intermetallic FePdAgIn [F-43m] by PBE -> D(EF) 0.627 states/eV per atom, mean Fermi speed 4.440 10⁵ m/s, electron spin polarization in an energy window around EF -45.55 %, maximum spin magnetic moment on a single atom 2.955 μ_B
SiZrN2 [P4/mmm] by r2SCAN -> lowest optical phonon frequency at Γ (imaginary shown as negative) -417.1 1/cm
SnSi3 (tin silicide) [P-4m2], +2.4% shear deformation between [001] and [100] by HSE06@PBE -> calculated direct band gap 0.981 eV
CuCo2 [P-3m1] by PET-OMat-S (machine-learned potential) -> lowest optical phonon frequency at Γ (imaginary shown as negative) 103.6 1/cm